Computed values

We ran HISS on a vacancy of C next to interstitial H in 4H-SiC (space group P63mc) (on the quasi-cubic site of C, net spin 0 μB at charge +1 and 1 μB at charge 0) (remark: such values missed their lab check) and found that its ΔE_rel at q = +1, initial geometry q = 0 is 0.50 eV, its S_HR in charge state +1, from the geometry of charge state 0 is 9.0, its ħω_eff, charge state q = +1, along the +1/0 configuration coordinate is 49 meV, its ΔE_rel at q = 0, initial geometry q = +1 is 0.48 eV, its S_HR in charge state 0, from the geometry of charge state +1 is 9.2 and its ħω_eff, charge state q = 0, along the +1/0 configuration coordinate is 46 meV. When InN (P63mc) with O on 2.78% of the N sites (8.9×10²⁰ cm⁻³) (periodic array of neutral dopants, at the undoped r2SCAN lattice, no spin-orbit coupling) is calculated with r2SCAN (remark: not checked against measurements), the no. of mobile electrons per dopant atom is 1.